Compound & Space group & System & Functional & Result \\
\hline
AlGaSc2N4 & P4/mmm, tetragonal & - & DFT (PBEsol) & lowest optical phonon at the zone centre (negative if imaginary) 114.9 cm⁻¹ \\
SiO2 (silicon dioxide) & P6_322, hexagonal & - & rev-vdW-DF2 & lowest optical phonon at the zone centre (negative if imaginary) 96.74 cm⁻¹ \\
Sn6AuNi5 & R-3, rhombohedral & -1.5% biaxial strain in the (0001) plane & DFT (PBEsol) & lowest optical phonon at the zone centre (negative if imaginary) 66.76 cm⁻¹ \\
GeSi6C & R3m, rhombohedral & - & DFT (r2SCAN) & lowest optical phonon at the zone centre (negative if imaginary) 91.30 cm⁻¹ \\
La2AsO2 & I4/mmm, tetragonal & on the lattice of Y2AsO2 & DFT (r2SCAN) & lowest optical phonon at the zone centre (negative if imaginary) 129.4 cm⁻¹ \\
In2AlGa2As5 & R3m, rhombohedral & on the lattice of Ga2AlIn2Sb5 & PET-OMat-S (machine-learned potential) & lowest optical phonon at the zone centre (negative if imaginary) 36.48 cm⁻¹ \\
InZnPtBa & R3m, rhombohedral & +1.5% uniaxial strain along [0001], other dimensions held & PET-OMAD-S (machine-learned potential) & lowest optical phonon at the zone centre (negative if imaginary) 54.28 cm⁻¹ \\
SnHg2SiP4 & I-4, tetragonal & - & PET-OMat-S (machine-learned potential) & lowest optical phonon at the zone centre (negative if imaginary) 36.71 cm⁻¹ \\
OsKCsO4 & I-4, tetragonal & - & DFT (PBEsol) & lowest optical phonon at the zone centre (negative if imaginary) 59.83 cm⁻¹; mean electronic relative permittivity 2.522; long-wavelength refractive index (mean over directions) 1.588 \\
Cu2MgS2Se & I-4m2, tetragonal & - & PET-MAD-S 1.6 (machine-learned potential) & lowest optical phonon at the zone centre (negative if imaginary) 84.34 cm⁻¹ \\
Sn2CuPd2 & P-3m1, trigonal & on the lattice of Pd2AgSn2 & DFT (PBEsol) & lowest optical phonon at the zone centre (negative if imaginary) 67.51 cm⁻¹ \\
GaInZnGeN4 & Pm, monoclinic & - & PET-OMAD-S (machine-learned potential) & lowest optical phonon at the zone centre (negative if imaginary) 100.8 cm⁻¹ \\
Zn5Se3STe & Cm, monoclinic & +1% biaxial strain in the (001) plane & DFT (r2SCAN) & lowest optical phonon at the zone centre (negative if imaginary) 51.61 cm⁻¹; mean electronic relative permittivity 6.568; long-wavelength refractive index (mean over directions) 2.563 \\
BeZnSe2 & I-42d, tetragonal & - & r²SCAN+D3(BJ) & lowest optical phonon at the zone centre (negative if imaginary) 89.59 cm⁻¹; mean electronic relative permittivity 6.006; long-wavelength refractive index (mean over directions) 2.451; birefringence (extraordinary less ordinary index) -0.033 \\
Pd5Ti3 & P4/mmm, tetragonal & - & DFT (PBEsol) & lowest optical phonon at the zone centre (negative if imaginary) 65.97 cm⁻¹ \\
Ag2CdI4 (silver cadmium iodide) & I-42m, tetragonal & - & B3LYP+SOC & lowest optical phonon at the zone centre (negative if imaginary) 29.13 cm⁻¹ \\
Mg4Na2Cs2As3P & I4mm, tetragonal & at 8 GPa & DFT (r2SCAN) & lowest optical phonon at the zone centre (negative if imaginary) 63.36 cm⁻¹; mean electronic relative permittivity 6.496; long-wavelength refractive index (mean over directions) 2.549 \\
Tl2Pt3Sr & P6/mmm, hexagonal & - & DFT (PBEsol) & lowest optical phonon at the zone centre (negative if imaginary) -57.42 cm⁻¹ \\
AgCa2LiBr6 & R3, rhombohedral & +4.5% uniaxial strain along [1-100], other dimensions held & PET-OMat-S (machine-learned potential) & lowest optical phonon at the zone centre (negative if imaginary) 24.33 cm⁻¹ \\
SnCuP2 & I-42d, tetragonal & - & hybrid DFT (HSE06) & lowest optical phonon at the zone centre (negative if imaginary) 89.06 cm⁻¹ \\
MgBaB2O5 & C2, monoclinic & -0.5% biaxial strain in the (100) plane & HSE12s & lowest optical phonon at the zone centre (negative if imaginary) 109.8 cm⁻¹ \\
ZnTi4 & I4/mmm, tetragonal & -1.2% biaxial strain in the (100) plane & DFT (PBEsol) & lowest optical phonon at the zone centre (negative if imaginary) 109.1 cm⁻¹ \\
CuNb7 & P4/mmm, tetragonal & - & hybrid DFT (HSE06) & lowest optical phonon at the zone centre (negative if imaginary) 79.69 cm⁻¹ \\
L12 Pt3Mn & - & - & DFT (r2SCAN) & lowest optical phonon at the zone centre (negative if imaginary) 119.4 cm⁻¹ \\
GaInTe3 & Cmc2_1, orthorhombic & +4.5% uniaxial strain along [100] & PET-MAD-S 1.6+D3(BJ) (machine-learned potential) & lowest optical phonon at the zone centre (negative if imaginary) 19.92 cm⁻¹ \\
BiLuO4 & C2/c, monoclinic & - & DFT (PBEsol) & lowest optical phonon at the zone centre (negative if imaginary) 85.92 cm⁻¹ \\
In4CuNi & P4/mmm, tetragonal & on the lattice of NiAuIn4 & DFT (r2SCAN) & lowest optical phonon at the zone centre (negative if imaginary) 62.61 cm⁻¹ \\
MgIn2Te4 & I-42m & - & DFT (r2SCAN) & lowest optical phonon at the zone centre (negative if imaginary) 50.26 cm⁻¹ \\
TaS & P63/mmc & - & HSEsol & lowest optical phonon at the zone centre (negative if imaginary) 110.3 cm⁻¹ \\
GaInN2 & P3m1, trigonal & -3% uniaxial strain along [0001] & GFN1-xTB (tight binding) & lowest optical phonon at the zone centre (negative if imaginary) 76.01 cm⁻¹ \\
HgCu2GeTe2SSe & Cm, monoclinic & -2.4% uniaxial strain along [001] & DFT (PBEsol) & lowest optical phonon at the zone centre (negative if imaginary) 28.40 cm⁻¹ \\
B2Cl3I3 & P-6 & at 1 GPa & optPBE-vdW & lowest optical phonon at the zone centre (negative if imaginary) 37.95 cm⁻¹ \\